| Compound | Symmetry | Theory | Remark | top zone-centre optical mode [cm^-1] |
|---|---|---|---|---|
| Li4NCl | R-3m | PBEsol | without LO-TO splitting | 619 |
| Mg₄STe₃ | No. 156 | GAM | without LO-TO splitting | 348 |
| Ni₃Co₄ | No. 139 | MEAM (force field) | without LO-TO splitting | 302 |
| SrCu₂GeSe₄ | No. 121 | PBEsol | without LO-TO splitting | 276 |
| CuGeNS | R3m | PET-MAD-S 1.6 (machine-learned potential) | without LO-TO splitting | 1077 |
| Ti4NbN4 | I4/m | PBEsol | without LO-TO splitting | 616 |
| Hf₃Ir | No. 223 | MACE-MPA-0 (machine-learned potential) | without LO-TO splitting | 132 |
| BeMg₃Se₂Te₂ | No. 25 | SevenNet-l3i5 (machine-learned potential) | without LO-TO splitting | 399 |
| Cs2PdHg2Cl8 | C2/m | rVV10 | without LO-TO splitting | 312 |
| Mn₃FeHg₂Al₂ | No. 69 | r2SCAN | doubtful; without LO-TO splitting | 289 |
| Na₂TlScCl₆ | No. 123 | PET-OMAD-S (machine-learned potential) | without LO-TO splitting | 359 |
| Ni₅Al₆ | No. 71 | PET-OMat-S (machine-learned potential) | without LO-TO splitting | 370 |